{"compound": "Mg3ZnCd", "space_group": "Imm2, no. 44", "system": "pressure: 0.5 GPa", "method": "PBEsol", "remark": "without LO-TO splitting", "highest phonon wavenumber at q = 0 (without LO–TO splitting) [cm^-1]": 282}
{"compound": "GaAl2PSb2", "space_group": "P3m1, no. 156", "method": "mBJ", "direction-averaged hole mass m_h (harmonic mean) [m0]": 0.213}
{"compound": "HfSeTe", "space_group": "P3m1, no. 156", "method": "HISS+SOC", "theoretical E_g [eV]": 0.2}
{"compound": "CsLiMgS2", "space_group": "I-4m2, no. 119", "method": "PBEsol", "E_form [eV atom⁻¹]": -1.4}
{"compound": "MgY3N", "space_group": "Pm-3m, no. 221", "system": "under biaxial strain of -3% in the (001) plane", "method": "r2SCAN", "remark": "without LO-TO splitting", "highest phonon wavenumber at q = 0 (without LO–TO splitting) [cm^-1]": 388}
{"compound": "xenon difluoride (XeF2)", "space_group": "I4/mmm, no. 139", "method": "LDA", "mean atomic volume [Å^3/atom]": 18}
{"compound": "TiTaCu2", "space_group": "Fm-3m", "method": "PET-OMAD-S (machine-learned potential)", "single-crystal elastic constant C11 [GPa]": 142.6, "single-crystal elastic constant C12 [GPa]": 165.3, "single-crystal elastic constant C44 [GPa]": 61.48}
{"compound": "Cd2HfO4", "space_group": "C2/m, no. 12", "method": "PBEsol", "remark": "doubtful: two programs disagree under PBEsol; without LO-TO splitting", "highest phonon wavenumber at q = 0 (without LO–TO splitting) [cm^-1]": 665}
{"compound": "BaAu2BAs", "space_group": "I4mm, no. 107", "method": "HSE06", "remark": "without LO-TO splitting", "highest phonon wavenumber at q = 0 (without LO–TO splitting) [cm^-1]": 695}
{"compound": "ZrCo2Si2", "space_group": "I4/mmm, no. 139", "method": "OFR2", "density of states within about 0.2 eV of the Fermi energy [states/eV per atom]": 0.489}
{"compound": "hexagonal-diamond germanium", "space_group": "P63/mmc, no. 194", "system": "uniaxially strained by +2% along [1-100], zero transverse strain", "method": "PBEsol", "lowest optical phonon frequency at Γ (imaginary shown as negative) [cm^-1]": 50.43}
{"compound": "WV2S6", "space_group": "R-3, no. 148", "method": "HSE06", "theoretical E_g [eV]": 0.0}